According to hybrid DFT (HSE06), diffusion of hafnium-site silicon via hafnium vacancies in m-hafnium dioxide (path: the lowest for long-range travel along one line, charge -4) (remark: not checked against measurements) has a migration barrier of 5.03 eV. According to HSE06 ΔSCF, a Ge atom (bonded to 1 H at 1.52 Å and 3 Ge at 2.43 to 2.46 Å; 0.9 Å into the Ge from the interface) in a stack of GeO2 on Ge(111) (remark: atoms' shifts narrowly missed their lab check; one small model of the interface) has a core-level Ge 2p binding-energy shift (relative to the mean line inside the Ge) of 0.02 eV. At the DD-PBE0 on HSE06 geometries level, a complex of a gallium vacancy and substitutional nitrogen on the arsenic site in GaAs (gallium(III) arsenide) (charge -1, spin 1, about Cs symmetry, nucleus: As with 3 Ga at 2.44 to 2.47 Å, 3.61 Å from the atom with the most spin) shows a quadrupole coupling eQVzz/h of ⁷⁵As of 40.6 MHz and a net spin on the atom (in its Voronoi cell) of 0.230 electrons. According to DFT (r2SCAN), Cu on Ge's site in diamond-cubic Ge (Fd-3m) (charge -3) has a displacement of Cu from the lattice site of 0.00 Å. At the r²SCAN-D4/SMD//B3LYP-D4 with no outer waters and a literature proton hydration energy level, the aqueous equilibrium [NbO(C2H3O2)(OH)2(H2O)] + H2O ⇌ [NbO(C2H3O2)(OH)3(H2O)]⁻ + H⁺ (ligand, in any protonation state: acetate) (remark: the same calculation in ωB97M-V/SMD missed its lab check; the method's mean absolute error on like measurements is 4.0 log units) shows a pKa at 25 °C of 4.4. According to r²SCAN+rVV10, w-GaN:B with B at 2.08% of cation sites (stress-free, one Ga47BN48 SQS, most favourable unconstrained ferroelectric reversal path identified in a cell of 48 f.u.) (remark: not checked against measurements) has a switching barrier of 120.1 meV per formula unit. According to HSE06-D3//r²SCAN+rVV10, SiCl4 adsorbed on 4H-SiC(0001) with monolayer OH termination of the top Si atoms (coverage 1.02 × 10¹⁴ cm⁻², molecular state) (remark: not checked against measurements; an idealized termination) has an adsorption energy (negative if bound) of -0.44 eV. According to DFT (r2SCAN), amorphous TiO2 with one added Mo atom (charge state +6, averaged over the lowest-energy site in each cell) (remark: this method missed its lab check; a learned potential made the glass) has a distance from Mo to its nearest atom of 1.71 Å. At the a collision-limit estimate on CCSD(T)//PBE0-D3(BJ) level, the gas-phase reaction NiCl2(OH2) → NiCl2 + H2O (remark: not checked against measurements; the program warned about an electronic state) shows a log10 of an upper bound on the high-pressure rate constant in s⁻¹ (200 °C) of 5.7, a log10 of an upper bound on the high-pressure rate constant in s⁻¹ (300 °C) of 7.4 and a log10 of an upper bound on the high-pressure rate constant in s⁻¹ (400 °C) of 8.6. According to DFT (LDA), B1-phase AlN with B occupying 8.33% of cation sites (zero stress, one Al44B4N48 special quasirandom structure (SQS)) (remark: the same calculation in r2SCAN+rVV10 missed its lab check) has an energy relative to the wurtzite phase of 292.6 meV per formula unit. At the transition-state theory on optB88-vdW//r²SCAN+rVV10 level, the reaction O-H* + WCl5 → O-WCl4* + HCl on Cu2O(100) with 5.6 bridging OH/nm² (model of native copper oxide) (supercell area 1.43 nm², p_gas = 10 Pa) (remark: not checked against measurements; a lower, reacted state exists; with estimated vibrations) shows a Arrhenius activation energy of desorption of the gaseous product (250 °C) of 0.34 eV and a log10 of the rate constant of desorption of the gaseous product in s⁻¹ (250 °C) of 11.6. At the r²SCAN+rVV10//rev-vdW-DF2 level, CHCCHCHCCHO(ads) on W(110) (remark: the same calculation in rev-vdW-DF2 missed its lab check) shows a formation energy (against CH4(g), H2O(g) and H2(g)) of 3.64 eV.